Formula, Case, Theory, Remark, Result
adsorbed cyclo[CH2CH2CH2CHCH2CH2CHCH] on the Si-terminated IrSi(011) surface (axes b < a < c), -, r²SCAN+rVV10//rev-vdW-DF2, the same calculation in rev-vdW-DF2 missed its lab check, formation energy relative to CH4(g) and H2(g) 6.09 eV
CH3N(C)CHC adsorbate on Co(0001), -, RPBE//rev-vdW-DF2, the same calculation in rev-vdW-DF2 missed its lab check, "E_form (ref. CH4(g), NH3(g), H2(g)) 6.51 eV"
Ti(N(CH3)2)Cl2 adsorbed on Al-terminated γ-TiAl(110), -, r²SCAN+rVV10//rev-vdW-DF2, the same calculation in rev-vdW-DF2 missed its lab check; the slab's lower magnetic state isn't used, "reaction energy of formation from solid titanium and the gases CH4, NH3, HCl and H2 -3.26 eV"
Ru/Si-terminated CsCl-structured RuSi(110) with adsorbed cyclo[CH2CHCHCHCHCH], -, rev-vdW-DF2, this method missed its lab check, formation energy relative to CH4(g) and H2(g) 5.40 eV
NH2NH adsorbate on Cu(111), -, optB88-vdW//rev-vdW-DF2, the same calculation in rev-vdW-DF2 missed its lab check, formation energy relative to NH3(g) and H2(g) 1.34 eV
NiO(tmeda) adsorbed on Ni(111), tmeda: tetramethylethylenediamine, optB88-vdW//rev-vdW-DF2, the same calculation in rev-vdW-DF2 missed its lab check, "reaction energy of formation from solid nickel and the gases CH4, NH3, H2O and H2 3.99 eV"
SiH3SiHSiH3 adsorbed on Ni/Si-terminated NiSi(111), -, optB88-vdW//rev-vdW-DF2, the same calculation in rev-vdW-DF2 missed its lab check, formation energy relative to SiH4(g) and H2(g) -1.20 eV
CCHCHCH(O)CC adsorbate on Mo(321), -, optB88-vdW//rev-vdW-DF2, the same calculation in rev-vdW-DF2 missed its lab check, "E_form (ref. CH4(g), H2O(g), H2(g)) 4.62 eV"
CH3NCH* on Co/Si-terminated CoSi(100), -, rev-vdW-DF2, this method missed its lab check, "E_form (ref. CH4(g), NH3(g), H2(g)) 1.78 eV"
an O vacancy holding one H in amorphous In-Ga oxide (In:Ga = 1:1), "mean over 8 sites with 1 In + 2 Ga around the site, Fermi level at the conduction band minimum, against ½O2 and ½H2", DFT-HSE06, "a learned potential made the glass; not checked against measurements; some of its traps are shallow in r2SCAN, and may ionise in a larger cell", formation energy of the defect in the -1 charge state 4.80 eV
cyclo[CCCCHCH](ads) on Ru(10-15), -, optB88-vdW//rev-vdW-DF2, the same calculation in rev-vdW-DF2 missed its lab check, formation energy relative to CH4(g) and H2(g) 5.58 eV
Ta(NH2)(HI)I4 adsorbed on N-terminated ε-TaN(10-11), -, optB88-vdW//rev-vdW-DF2, "the same calculation in rev-vdW-DF2 missed its lab check; some starts fell apart, so it may be short-lived", "formation energy relative to Ta(s), HI(g), NH3(g) and H2(g) -6.85 eV"
a-InGaZnO (In:Ga:Zn = 4:1:1) with one O atom replaced by N, "at an O site originally bonded to In at 2.14 Å, In at 2.18 Å, In at 2.24 Å, In at 2.40 Å, Fermi level at the conduction band minimum, against ½N2 and ½O2", DFT-HSE06, "a learned potential made the glass; not checked against measurements, and a related check on crystals missed; a single hole may be bound too weakly; one site in one model", formation energy of the defect in the 0 charge state 4.81 eV
one added water molecule (whole or as two hydroxyls) in amorphous Ga-Zn oxide (Ga:Zn = 1:5), "at a site beside a void where it rests at charge 0 as two hydroxyls, with O bonded to Zn at 2.02 Å, Zn at 2.03 Å, Zn at 2.22 Å, and O bonded to Zn at 1.99 Å, Zn at 2.03 Å, Zn at 2.08 Å, Fermi level at the conduction band minimum, against water vapour", HISS, "a learned potential made the glass; not checked against measurements, and a related check on crystals missed; without dispersion; one site in one model; includes a lasting rearrangement of the glass", formation energy of the defect in the 0 charge state -1.56 eV
"oxygen interstitial (O_i) in low-density amorphous InGaZnO4, density 5.24 g/cc", "at a site where it rests at charge 0 as a peroxide ion, with O bonded to Ga at 1.89 Å, Zn at 2.11 Å, and O bonded to Ga at 1.93 Å, Zn at 2.18 Å, Fermi level at the conduction band minimum, against ½O2", DFT-HSE06, "a learned potential made the glass; not checked against measurements, and a related check on crystals missed; a single hole may be bound too weakly; one site in one model; a lower form of another sort isn't counted", formation energy of the defect in the -1 charge state 0.48 eV
interstitial O in amorphous In-Zn oxide (In:Zn = 2:1), "at a site where it rests at charge 0 as a peroxide ion, with O bonded to In at 2.17 Å, In at 2.18 Å, and O bonded to In at 2.14 Å, In at 2.26 Å, Fermi level at the conduction band minimum, against ½O2", DFT-r2SCAN, "a learned potential made the glass; not checked against measurements, and a related check on crystals missed; one site in one model", formation energy of the defect in the 0 charge state 0.68 eV; formation energy of the defect in the -2 charge state -0.22 eV
SiBr2Cl adsorbed on Sc/Si-terminated ScSi(010) (axes c < a < b), -, RPBE//rev-vdW-DF2, "the same calculation in rev-vdW-DF2 missed its lab check; the program warned about an electronic state; some starts fell apart, so it may be short-lived", "formation energy relative to HCl(g), SiH4(g), HBr(g) and H2(g) -3.73 eV"
SiH2Br on the Si/Ti-terminated C54 TiSi2(131) surface (a < b < c setting), -, RPBE//rev-vdW-DF2, the same calculation in rev-vdW-DF2 missed its lab check, "E_form (ref. SiH4(g), HBr(g), H2(g)) -1.61 eV"
F interstitial in amorphous In-Ga-Zn-O (In:Ga:Zn = 2:1:1), "at a site where it rests at charge -1 as a fluoride ion, with F bonded to In at 2.14 Å, In at 2.19 Å, Fermi level at the conduction band minimum, against ½F2", DFT-r2SCAN, a learned potential made the glass; not checked against measurements; one site in one model, formation energy of the defect in the -1 charge state -3.63 eV
c-[CH(SiH)CHCHCHCH] adsorbed on CoSi2(111) with Si termination, -, r²SCAN+rVV10//rev-vdW-DF2, the same calculation in rev-vdW-DF2 missed its lab check, "E_form (ref. SiH4(g), CH4(g), H2(g)) 5.27 eV"
SiH2F adsorbed on Si-terminated Mo5Si3(110), -, RPBE//rev-vdW-DF2, the same calculation in rev-vdW-DF2 missed its lab check, "E_form (ref. HF(g), SiH4(g), H2(g)) -1.87 eV"
interstitial O2 in amorphous InGaZnO_x (In:Ga:Zn = 4:2:3), "at a site beside a void where it rests at charge 0 as a triplet O2 molecule, with O bonded to Zn at 2.35 Å, and O bonded to Zn at 2.41 Å, Fermi level at the conduction band minimum, against O2 gas", HISS, "a learned potential made the glass; not checked against measurements, and a related check on crystals missed; without dispersion; one site in one model", formation energy of the defect in the 0 charge state 1.42 eV; formation energy of the defect in the -1 charge state 0.49 eV; formation energy of the defect in the -2 charge state 0.36 eV
F interstitial in amorphous In-Ga-Zn-O (In:Ga:Zn = 1:4:1), "mean over 4 sites with 1 In + 1 Ga around the defect's anion, Fermi level at the conduction band minimum, against ½F2", DFT-HSE06, a learned potential made the glass; not checked against measurements, formation energy of the defect in the -1 charge state -3.24 eV
interstitial H near the interface of pseudomorphic Ge on Si(001), "2.7 Å into the Si from interface 1, bonded to 1 Ge + 1 Si at charge +1, bonded to 1 Si at charge -1, Fermi level at the VBM of Ge, against H2 molecules", DFT-r2SCAN, one site in one model; not checked against measurements, "formation energy, charge state 0 1.72 eV; formation energy, charge state -1 1.11 eV"
CHCHCCCH2CHC adsorbate on Ir(111), -, optB88-vdW//rev-vdW-DF2, the same calculation in rev-vdW-DF2 missed its lab check, formation energy relative to CH4(g) and H2(g) 6.43 eV
CH3O* on Al/Ni-terminated NiAl(110), -, r²SCAN+rVV10//rev-vdW-DF2, the same calculation in rev-vdW-DF2 missed its lab check, "E_form (ref. CH4(g), H2O(g), H2(g)) 0.23 eV"
SiBr2Cl adsorbed on the Si-terminated TiSi(210) surface (b < c < a), -, r²SCAN+rVV10//rev-vdW-DF2, "the same calculation in rev-vdW-DF2 missed its lab check; some starts fell apart, so it may be short-lived", "formation energy relative to HCl(g), SiH4(g), HBr(g) and H2(g) -4.17 eV"
CCO adsorbed on Rh(211) with an O precoverage of 16.9 nm⁻², 1.07 nm² cell, optB88-vdW//rev-vdW-DF2, the same calculation in rev-vdW-DF2 missed its lab check on clean surfaces; the surface itself rearranges; the layer rearranges into a lower form than its reference; may include a further rebuilding of the surface; the layer is metastable, "E_form (ref. CH4(g), H2O(g), H2(g)) 3.43 eV; E_ads − E_ads(clean surface), positive if weaker 0.91 eV"
AlBrCl adsorbed on the Al-terminated Al3Ti(110) surface, -, rev-vdW-DF2, this method missed its lab check, "formation energy relative to Al(s), HBr(g), HCl(g) and H2(g) -3.52 eV"
CCN adsorbed on Si-terminated TaSi2(10-12), -, RPBE//rev-vdW-DF2, the same calculation in rev-vdW-DF2 missed its lab check; the surface itself rearranges, "E_form (ref. CH4(g), NH3(g), H2(g)) 4.10 eV"
O interstitial in amorphous In-Ga-Zn-O (In:Ga:Zn = 1:2:1), "at a site where it rests at charge 0 as a peroxide ion, with O bonded to Zn at 2.04 Å, Zn at 2.04 Å, Zn at 2.05 Å, and O bonded to Ga at 2.01 Å, In at 2.20 Å, Fermi level at the conduction band minimum, against ½O2", HISS, "a learned potential made the glass; not checked against measurements, and a related check on crystals missed; a single hole may be bound too weakly; one site in one model", formation energy of the defect in the -1 charge state -0.53 eV
an interstitial O2 molecule in amorphous In-Zn oxide (In:Zn = 1:2), "at a site beside a void where it rests at charge 0 as a triplet O2 molecule, with O bonded to In at 2.52 Å, In at 2.55 Å, and O bonded to Zn at 2.49 Å, Fermi level at the conduction band minimum, against O2 gas", DFT-r2SCAN, "a learned potential made the glass; not checked against measurements, and a related check on crystals missed; without dispersion; one site in one model; includes a lasting rearrangement of the glass", formation energy of the defect in the -2 charge state 0.32 eV